DFT results

Crystal	Space group	System	Theory	Remark	γ_surf [J/m²]
Ca3WN3	P63/m	(0001) surface, 12.5 Å film	DFT (r2SCAN)	doubtful: the reference from which the result counts may be unsound	0.65
CdZn2SSe2	I-4m2	(100) surface, 6.0 Å film	DFT (LDA)	doubtful: it includes the strain energy of another functional's geometry	0.62
GeMoRu(11-20) surface	P-6m2	10.5 Å thick layer	DFT (PBEsol)	-	2.50
B2CoFe2(101) surface	P4/mbm	5.0 Å thick layer	hybrid DFT (HSE06)	doubtful: it includes the strain energy of another functional's geometry	2.98
In2N3Sc(010) surface	Immm	7.0 Å thick layer	DFT (LDA)	doubtful: it includes the strain energy of another functional's geometry	1.11
As2AuBa2Cu(11-20) surface	P-6m2	6.6 Å thick layer	r2SCAN+D3(BJ)-ATM+SOC	doubtful: it includes the strain energy of another functional's geometry	0.86
AuNiZn3(010) surface	P21/m	3.7 Å thick layer	DFT (r2SCAN)	-	1.20
Ni6Se2Sn(100) surface	I4mm	5.5 Å thick layer	SOGGA	doubtful: it includes the strain energy of another functional's geometry	1.49
SnTe(10-10) surface	P63/mmc	11.2 Å thick layer	mBEEF	doubtful: it includes the strain energy of another functional's geometry	0.21
SrBe2N2	I4/mcm	(101) surface, 8.9 Å film	hybrid DFT (HSE06)	-	1.31
GaIn8Pt3(111) surface	Pm-3m	7.4 Å thick layer	MACE-MPA-0 (machine-learned potential)	-	0.56
PbCd2SeTe2	Cm	(010) surface, 9.0 Å film	r2SCAN+SOC	doubtful: it includes the strain energy of another functional's geometry	0.23